## amorphous Si3N4 with 4.3 NH2 and 4.3 NH per nm², reaction N-H* + AlMe2(OiPr) → N-AlMe2* + iPrOH (AlMe2(OiPr) = isopropoxodimethylaluminium), 1.16 nm² cell, gas at 10 Pa
transition-state theory on HSE06-D3(BJ)//r2SCAN+rVV10 results
remark: r2SCAN+rVV10 missed its lab check on sticking probabilities; a lower path may exist; its edge-sharing tetrahedra may be unusually reactive; one patch of a glass that a learned potential made; the slab has a lower form
k_B T² d ln k/dT for the reaction from the adsorbed state at 250 °C: 0.58 eV
log10 k_fwd (k_fwd in s⁻¹, adsorbed reactant) at 250 °C: 7.0
log10 of the backward rate constant (s⁻¹) at 250 °C: 10.2
log10 of the reaction probability at 250 °C: 0.0

## amorphous HfO2 surface with an OH density of 6.7 nm⁻², reaction O-H* + HfCp2Cl2 → O-Hf(C5H5)2Cl* + HCl (HfCp2Cl2 = dichlorobis(cyclopentadienyl)hafnium) at a full inhibitor layer of bis(dimethylamino)dimethylsilane (bound by SiMe2(NMe2)2 + H* → SiC4H12N* + C2H7N; 1.7 per nm²), cell footprint 1.19 nm², gas pressure set to 10 Pa
transition-state theory on optB88-vdW//r2SCAN+rVV10 results
remark: not checked against measurements; from a constrained structure, not a true saddle; one patch of a glass that a learned potential made; with estimated vibrations
k_B T² d ln k/dT for the reaction from the adsorbed state at 250 °C: 1.35 eV
log10 k_fwd (k_fwd in s⁻¹, adsorbed reactant) at 250 °C: 0.4
log10 of the reaction probability at 250 °C: -12.5

## clean Ru(0001), reaction [C2H3O2]* + RuCpEt(CO)2 → [C2H3O2]Ru(C5H5)Et(CO)* + CO (RuCpEt(CO)2 = dicarbonyl(cyclopentadienyl)(ethyl)ruthenium) at a full inhibitor layer of acetic acid (bound by AcOH → C2H3O2* + ½ H2; 7.6 per nm²), cell footprint 1.57 nm², gas pressure set to 10 Pa
transition-state theory on rev-vdW-DF2//r2SCAN+rVV10 results
remark: not checked against measurements; a higher saddle may lie on the way; an unconfirmed saddle; with estimated vibrations
k_B T² d ln k/dT for the reaction from the adsorbed state at 250 °C: 2.95 eV
log10 k_fwd (k_fwd in s⁻¹, adsorbed reactant) at 250 °C: -17.4
log10 of the backward rate constant (s⁻¹) at 250 °C: 7.1
log10 of the reaction probability at 250 °C: -32.6

## Cu2O(100) with 5.6 bridging OH per nm² (a model of copper's native oxide), carrying the product of O-H* + MoCl5 → O-MoCl4* + HCl, reaction MoCl4* + H2 → MoHCl3* + HCl, cell footprint 1.43 nm², gas pressure set to 10 Pa
transition-state theory on rev-vdW-DF2//r2SCAN+rVV10 results
remark: not checked against measurements; a lower path may exist
k_B T² d ln k/dT for the reaction from the adsorbed state at 250 °C: 1.10 eV
log10 k_fwd (k_fwd in s⁻¹, adsorbed reactant) at 250 °C: 1.0
log10 of the backward rate constant (s⁻¹) at 250 °C: 11.5
log10 of the reaction probability at 250 °C: -13.9

## amorphous SiO2 surface with an OH density of 4.1 nm⁻², reaction O-H* + Ru(tmm)(CO)3 → O-Ru(CO)3(tmm·H)* (Ru(tmm)(CO)3 = tricarbonyl(trimethylenemethane)ruthenium) at a full inhibitor layer of HCOOH (bound by HCOOH + OH* → CHO2* + H2O; 4.1 per nm²), less one molecule per cell,, cell footprint 1.45 nm², gas pressure set to 10 Pa
transition-state theory on r2SCAN+rVV10 results
remark: not checked against measurements; one patch of a glass that a learned potential made; the slab has a lower form; with estimated vibrations
k_B T² d ln k/dT for the reaction from the adsorbed state at 250 °C: 1.20 eV
log10 of the first-order pre-exponential factor for reaction of the adsorbed species in s⁻¹ at 250 °C: 11.9
log10 k_fwd (k_fwd in s⁻¹, adsorbed reactant) at 250 °C: 0.3
log10 of the backward rate constant (s⁻¹) at 250 °C: 5.0
log10 of the one-way (forward) rate per site in s⁻¹ at 250 °C, with no reverse reaction: -8.4

## bare Co(0001), reaction Ru(tmm)(CO)3 → C7H5O3Ru* + H* (by C-H scission; Ru(tmm)(CO)3 = tricarbonyl(trimethylenemethane)ruthenium) at a full inhibitor layer of (dimethylamino)trimethylsilane (bound by SiMe3(NMe2) → SiC5H14N* + ½ H2; 2.0 per nm²), less one molecule per cell,, 1.47 nm² cell, gas at 10 Pa
transition-state theory on r2SCAN+rVV10 results
remark: not checked against measurements; an unconfirmed saddle; with estimated vibrations
k_B T² d ln k/dT for the reaction from the adsorbed state at 250 °C: 0.70 eV
log10 of the first-order pre-exponential factor for reaction of the adsorbed species in s⁻¹ at 250 °C: 12.8
log10 k_fwd (k_fwd in s⁻¹, adsorbed reactant) at 250 °C: 6.1
log10 of the reaction probability at 250 °C: 0.0

## native oxide of molybdenum, modeled as amorphous MoO3 with 4.1 OH per nm², reaction O-H* + HfCl4 → O-HfCl3* + HCl at a full inhibitor layer of acetic acid (bound by AcOH + OH* → C2H3O2* + H2O; 4.1 per nm²), less one molecule per cell,, cell footprint 1.46 nm², gas pressure set to 10 Pa
transition-state theory on optB88-vdW//r2SCAN+rVV10 results
remark: not checked against measurements; a structure isn't fully relaxed; from a constrained structure, not a true saddle; one patch of a glass that a learned potential made; the reference layer relaxed to a lower form; the true top may be higher; with estimated vibrations
k_B T² d ln k/dT for the reaction from the adsorbed state at 250 °C: 0.29 eV
log10 k_fwd (k_fwd in s⁻¹, adsorbed reactant) at 250 °C: 10.3
log10 of the reaction probability at 250 °C: 0.0

## amorphous TiO2 with 4.1 OH per nm², reaction O-H* + Ru(EtCp)2 → O-Ru(EtCp)* + EtCpH (Ru(EtCp)2 = bis(ethylcyclopentadienyl)ruthenium) at a full inhibitor layer of trimethoxy(propyl)silane (bound by Si(nPr)(OMe)3 + H* → SiC5H13O2* + CH4O; 2.0 per nm²), less one molecule per cell,, 1.46 nm² cell, gas at 10 Pa
transition-state theory on optB88-vdW//r2SCAN+rVV10 results
remark: not checked against measurements; one patch of a glass that a learned potential made; with estimated vibrations
k_B T² d ln k/dT for the reaction from the adsorbed state at 250 °C: 1.47 eV
log10 k_fwd (k_fwd in s⁻¹, adsorbed reactant) at 250 °C: -1.1
log10 of the backward rate constant (s⁻¹) at 250 °C: 5.2
Arrhenius desorption energy E_des of the gaseous product, T = 250 °C: 1.87 eV
log10 of the first-order rate constant for desorption of the gaseous product in s⁻¹ at 250 °C: 0.2
log10 of the one-way (forward) rate per site in s⁻¹ at 250 °C, with no reverse reaction: -4.7

## amorphous Ta2O5 surface with an OH density of 4.7 nm⁻², reaction O-[C3H9Si]* + MoO2Cl2 → O-MoOCl2(O[C3H9Si])* at a full inhibitor layer of (dimethylamino)trimethylsilane (bound by SiMe3(NMe2) + H* → SiC3H9* + C2H7N; 3.9 per nm²), cell footprint 1.27 nm², gas pressure set to 10 Pa
transition-state theory on r2SCAN+rVV10 results
remark: not checked against measurements; one patch of a glass that a learned potential made; the slab has a lower form; with estimated vibrations
k_B T² d ln k/dT for the reaction from the adsorbed state at 400 °C: 2.20 eV
log10 of the first-order pre-exponential factor for reaction of the adsorbed species in s⁻¹ at 400 °C: 10.8
log10 k_fwd (k_fwd in s⁻¹, adsorbed reactant) at 400 °C: -5.6
log10 of the backward rate constant (s⁻¹) at 400 °C: 1.2
log10 of the one-way (forward) rate per site in s⁻¹ at 400 °C, with no reverse reaction: -16.0

## a-WO3 with 4.1 OH/nm² (W native oxide model), reaction O-H* + RuCp2 → O-Ru(C5H5)* + CpH (RuCp2 = bis(cyclopentadienyl)ruthenium), cell footprint 1.46 nm², gas pressure set to 10 Pa
transition-state theory on rev-vdW-DF2//r2SCAN+rVV10 results
remark: this method missed its lab check on sticking probabilities; an approximate top, which may be no true saddle; one patch of a glass that a learned potential made; with estimated vibrations
k_B T² d ln k/dT for the reaction from the adsorbed state at 250 °C: 1.08 eV
log10 k_fwd (k_fwd in s⁻¹, adsorbed reactant) at 250 °C: 2.7
log10 of the backward rate constant (s⁻¹) at 250 °C: 12.0
log10 of the reaction probability at 250 °C: -7.1

## bare TiN(100), reaction Ru(EtCp)2 → C14H17Ru* + H* (by C-H scission, on the surface's metal atoms; Ru(EtCp)2 = bis(ethylcyclopentadienyl)ruthenium) at a full inhibitor layer of benzotriazole (bound by benzotriazole → C6H4N3* + ½ H2; 5.0 per nm²), less one molecule per cell,, 1.78 nm² cell, gas at 10 Pa
transition-state theory on r2SCAN+rVV10 results
remark: not checked against measurements; from a constrained structure, not a true saddle; with estimated vibrations
k_B T² d ln k/dT for the reaction from the adsorbed state at 250 °C: 3.50 eV
log10 of the first-order pre-exponential factor for reaction of the adsorbed species in s⁻¹ at 250 °C: 13.5
log10 k_fwd (k_fwd in s⁻¹, adsorbed reactant) at 250 °C: -20.2
log10 of the reaction probability at 250 °C: -33.0

## amorphous Al2O3 with 7.2 OH per nm², reaction Mo(CO)6 → Mo(CO)5* + CO at a full inhibitor layer of butylamine (bound by BuNH2 + OH* → C4H10N* + H2O; 3.6 per nm²), 1.11 nm² cell, gas at 10 Pa
transition-state theory on HSE06-D3(BJ)//r2SCAN+rVV10 results
remark: not checked against measurements; an unconfirmed saddle; one patch of a glass that a learned potential made; the slab has a lower form; with estimated vibrations
k_B T² d ln k/dT for the reaction from the adsorbed state at 250 °C: 1.31 eV
log10 k_fwd (k_fwd in s⁻¹, adsorbed reactant) at 250 °C: -1.4
log10 of the backward rate constant (s⁻¹) at 250 °C: 11.2
log10 of the reaction probability at 250 °C: -14.1